formula  space group  system  theory  result
CuSr2F6  Cmce  -  PBE  net moment 0.1 μB/atom
tetragonal triiron boride  I-4  double counting: fixed, kelvin: 600  PBEsol+DMFT at 600 K with a fixed double counting, paramagnetic  paramagnet's gap by DMFT 0.0 eV; mass enhancement by DMFT 2.5; electronic heat capacity coefficient γ by DMFT, per formula unit 47.1 mJ/(mol K²); lasting local moment by DMFT 1.2 μB; instantaneous local moment by DMFT 2.13 μB